First-principles data

| crystal | case | theory | remark | electron energy at the peak of the ionization cross section [eV] |
|---|---|---|---|---|
| gaseous SiH2I | name: iodosilyl radical | binary-encounter-Bethe (BEB) theory on G0W0 levels//ωB97X-D3(BJ) | not checked against measurements | 53 |
| gaseous ZnMe2 | name: dimethylzinc | binary-encounter-Bethe (BEB) theory on G0W0 levels//ωB97X-D3(BJ) | not checked against measurements | 78 |
| gaseous tBuF | name: tert-butyl fluoride | binary-encounter-Bethe (BEB) theory on G0W0 levels//ωB97X-D3(BJ) | not checked against measurements | 82 |
| gaseous Te(iPr)2 | name: diisopropyltellurium | binary-encounter-Bethe (BEB) theory on G0W0 levels//ωB97X-D3(BJ) | not checked against measurements | 65 |
| gaseous SiHBr2 | name: dibromosilyl radical | binary-encounter-Bethe (BEB) theory on G0W0 levels//ωB97X-D3(BJ) | not checked against measurements | 59 |
| gaseous GeHCl | name: chlorogermylene | binary-encounter-Bethe (BEB) theory on G0W0 levels//ωB97X-D3(BJ) | not checked against measurements | 59 |
| gaseous PCl2(NHtBu) | name: (tert-butylamino)dichlorophosphine | binary-encounter-Bethe (BEB) theory on G0W0 levels//ωB97X-D3(BJ) | not checked against measurements | 71 |
| gaseous PH2(NHMe) | name: (methylamino)phosphine | binary-encounter-Bethe (BEB) theory on G0W0 levels//ωB97X-D3(BJ) | not checked against measurements | 68 |
| gaseous In(O2CH)3 | name: tris(formato)indium | binary-encounter-Bethe (BEB) theory on G0W0 levels//ωB97X-D3(BJ) | not checked against measurements | 97 |
| gaseous BMe2(NMe2) | name: (dimethylamino)dimethylborane | binary-encounter-Bethe (BEB) theory on G0W0 levels//ωB97X-D3(BJ) | not checked against measurements | 72 |
| gaseous GeCl3(OCH2CF3) | name: trichloro(2,2,2-trifluoroethoxy)germane | binary-encounter-Bethe (BEB) theory on G0W0 levels//ωB97X-D3(BJ) | not checked against measurements | 85 |